(11-20)-oriented hexagonal BaSrAs2 surface (P-62m), terminated by Sr over 2 Sr, from the bulk band edges by r²SCAN+rVV10 → E_vac − E_CBM 1.6 eV
Sr3Ga3Ge2NbO14 (P321), (10-10) surface, ending in O over Sr, from the bulk band edges by r2SCAN → E_vac − E_CBM 3.3 eV
(001)-oriented triclinic Hf7ZrO16 surface (P-1), terminated by 2 O over 2 Hf, 2 O, 2 O, 2 Hf, 2 O, 2 O and HfZr, from the bulk band edges by HSE06 → E_vac − E_CBM 2.0 eV
BaSe3 (P-421m), (001) surface, ending in 2 Se over Se, from the bulk band edges by r²SCAN+rVV10 → E_vac − E_CBM 4.8 eV
(20-1)-oriented monoclinic InSb2S4F surface (C2/m), terminated by S over Sb, from the bulk band edges by r²SCAN+rVV10 → E_vac − E_CBM 4.0 eV
(010)-oriented orthorhombic BaIn2Se4 surface (Fddd), terminated by Se over In, from the bulk band edges by HSE06 → E_vac − E_CBM 4.2 eV
(11-1)-oriented monoclinic Cu2Ga2Te3S surface (C2), terminated by CuGaTeS over Cu, from the bulk band edges by r²SCAN+rVV10 → E_vac − E_CBM 4.1 eV
(010)-oriented wolframite-type NiMoO4 surface, terminated by 2 O over Ni, from the bulk band edges by HSE06 → E_vac − E_CBM 4.1 eV
(20-1)-oriented monoclinic YAlSe3 surface (Pm), terminated by Se (out of AlSe2) over Se and Y, from the bulk band edges by r²SCAN+rVV10 → E_vac − E_CBM 3.4 eV
(101)-oriented tetragonal RhAsO4 surface (I41md), terminated by As over O, from the bulk band edges by r2SCAN → E_vac − E_CBM 4.9 eV